SiO2(101) (α-cristobalite, 4.9 single silanols/nm²), band of the Hf-O stretch of O bonded to Hf and Si (mixed with the symmetric Si-Cl stretch of Cl bonded to Si; skeletal bend at Si bonded to three Cl and O; one mode per cell) at the reacting site after the step Hf-O-H* + SiCl4 → Hf-O-SiCl3* + HCl (earlier: HfCl4 binds at O-H and loses Cl as HCl, then H2O replaces the grafted group's Cl with OH, releasing HCl (three times)), 1.6 nm² cell by rev-vdW-DF2 (remark: not checked against measurements; the product may have lower forms) → integrated IR absorption intensity per cell, polarised along the surface normal 0.0 km/mol